Calculated properties

compound; case; functional; remark; result
hydroxylated α-Al₂O₃(0001) (15.3 bridging OH/nm²); "band of the bend of OH bonded to two Al and Ru (the 3rd highest in wavenumber of 3 such; 2 modes per cell) at the reacting site after the step O-H* + Ru(EtCp)2 → O-Ru(EtCp)* + EtCpH, 1.4 nm² cell"; rev-vdW-DF2; "such values missed their lab check in r2SCAN+rVV10; the product may have lower forms"; intensity-weighted average harmonic wavenumber 861 cm-1
gaseous HfF4(NH3); name: amminetetrafluorohafnium; G0W0@ωB97X-D3(BJ)//ωB97X-D3(BJ); not checked against measurements; "binding energy of occupied level 7, counted from the highest, with levels of like energy grouped 18.8 eV; binding energy of occupied level 8, counted from the highest, with levels of like energy grouped 29.8 eV; binding energy of occupied level 9, counted from the highest, with levels of like energy grouped 35.5 eV"